Calculated properties

LaCoAl$_5$ (space group P4/mmm), P = 1.5 GPa
functional: MACE-MPA-0 (machine-learned potential)
volume: 18.1 Å³/atom